Calculated properties

crystal  space group  system  theory  remark  result  measured
alpha-trilithium nitride  -  -2.4% isotropic strain within the (0001) plane  LDA  -  average electronic part of the relative permittivity 5.799; polarization-averaged long-wavelength refractive index 2.408  unstrained Li3N (P6/mmm): refractive index 2.12 (at 589 nm)
Cs$_2$BiSbO$_4$  No. 5  -  r2SCAN+D3(BJ)  -  average electronic part of the relative permittivity 3.519; polarization-averaged long-wavelength refractive index 1.876  -
elpasolite Cs2NaYBr6  Fm-3m  -0.8% biaxial strain in the (001) plane  GGA-PBEsol  -  average electronic part of the relative permittivity 3.209; polarization-averaged long-wavelength refractive index 1.792; linear birefringence (e-ray index minus o-ray index) -0.001  -
Cs$_2$UO$_4$ (cesium monouranate)  No. 139  -  PBEsol+U  -  average electronic part of the relative permittivity 3.820; polarization-averaged long-wavelength refractive index 1.954; linear birefringence (e-ray index minus o-ray index) -0.142  -
InSnO$_3$  No. 162  -  GGA-PBEsol  doubtful  average electronic part of the relative permittivity 4.790; polarization-averaged long-wavelength refractive index 2.189  -
Rb$_2$ZnSnTe$_4$  No. 121  -  AK13  -  average electronic part of the relative permittivity 5.910; polarization-averaged long-wavelength refractive index 2.431  -
MgCdZn2O4  Pm  +2% biaxial strain in the (010) plane, other dimensions held  GGA-PBEsol  doubtful: the k-mesh, or the interpolation on it, may be too coarse  average electronic part of the relative permittivity 5.362  -
CuAlF$_4$  No. 215  pressure: 4 GPa  GGA-PBEsol  doubtful  average electronic part of the relative permittivity 2.548; polarization-averaged long-wavelength refractive index 1.596  -
IrYF$_6$  No. 148  -  GGA-PBEsol  -  average electronic part of the relative permittivity 2.643; polarization-averaged long-wavelength refractive index 1.626; linear birefringence (e-ray index minus o-ray index) 0.037  -
Na2GeN2  C2/m  -  GGA-PBEsol  doubtful  average electronic part of the relative permittivity 4.332; polarization-averaged long-wavelength refractive index 2.081  -
C12H8AuN5O3  C2  -  r2SCAN+D3(BJ)-ATM  -  average electronic part of the relative permittivity 2.969; polarization-averaged long-wavelength refractive index 1.723  -
CsMg$_2$Cd$_2$As$_3$  No. 99  -  GGA-PBEsol  doubtful  average electronic part of the relative permittivity 10.10; polarization-averaged long-wavelength refractive index 3.179  -
Pb$_2$FeH$_6$  No. 225  -  GGA-PBEsol  doubtful  average electronic part of the relative permittivity 11.31; polarization-averaged long-wavelength refractive index 3.364  -
BeTiIrGa  F-43m  -  HLE16  doubtful  average electronic part of the relative permittivity 28.56; polarization-averaged long-wavelength refractive index 5.344  -
Cd$_3$Zn$_3$SSe$_5$  No. 156  -  GGA-PBEsol  doubtful  average electronic part of the relative permittivity 7.976; polarization-averaged long-wavelength refractive index 2.824  -
Rb2K2MgP2  R-3m  -  GGA-PBEsol  doubtful  average electronic part of the relative permittivity 5.510; polarization-averaged long-wavelength refractive index 2.347  -
hexagonal cadmium(II) sulfide  -  +1% isotropic strain within the (10$\bar{1}$0) plane  GGA-PBEsol  doubtful  average electronic part of the relative permittivity 6.319; polarization-averaged long-wavelength refractive index 2.514  unstrained CdS (greenockite, P63mc): refractive index 2.506 (at 589 nm, anisotropic crystal); unstrained CdS (wurtzite, P63mc): electronic permittivity 5.2 (averaged)
Ca$_2$HfTiO$_6$  No. 124  -  AK13  -  average electronic part of the relative permittivity 4.700; polarization-averaged long-wavelength refractive index 2.168; linear birefringence (e-ray index minus o-ray index) 0.054  -
Zr$_3$Pt$_4$P$_4$  No. 121  -  r2SCAN+D3(BJ)  doubtful  average electronic part of the relative permittivity 16.29; polarization-averaged long-wavelength refractive index 4.036  -
K$_2$AgAuO$_2$  No. 12  -  EV93  -  average electronic part of the relative permittivity 3.440; polarization-averaged long-wavelength refractive index 1.855  -
PbHg$_3$Te$_4$  No. 121  -  r²SCAN  doubtful  average electronic part of the relative permittivity 11.12; polarization-averaged long-wavelength refractive index 3.334  -
RbK4CuAs2  #166  -  AK13  -  average electronic part of the relative permittivity 4.475; polarization-averaged long-wavelength refractive index 2.115  -
Cs2US4  #139  -  r2SCAN+D4  doubtful  average electronic part of the relative permittivity 6.979; polarization-averaged long-wavelength refractive index 2.642  -
rhombohedral perovskite potassium niobium oxide  -  -  LDA  -  average electronic part of the relative permittivity 5.536; polarization-averaged long-wavelength refractive index 2.353; linear birefringence (e-ray index minus o-ray index) -0.087  KNbO3 (Amm2): electronic permittivity 4.5 (single crystal, at 1060 nm, square of refractive index at 1.06 um), refractive index 2.23, size of the birefringence 0.1478 (single crystal)